First-principles data

crystal; symmetry; method; result
SrInBi4; Cmcm; r2SCAN+rVV10; "strontium 4d density of states at the Fermi energy per eV per strontium atom 0.43; indium 5s density of states at the Fermi energy per eV per indium atom 0.11; indium 5p density of states at the Fermi energy per eV per indium atom 0.42; bismuth 6s density of states at the Fermi energy per eV per bismuth atom 0.054; bismuth 6p density of states at the Fermi energy per eV per bismuth atom 0.59"
hafnium selenite (Hf(SeO3)2); No. 14; DFT (r2SCAN); "rate of change of the band gap with pressure -88.8 meV/GPa; calculated dE_g/d ln V 2.74 eV; calculated rate of change of the minimum vertical gap with the natural logarithm of volume 2.74 eV; bulk modulus −V(∂P/∂V) 30.8 GPa"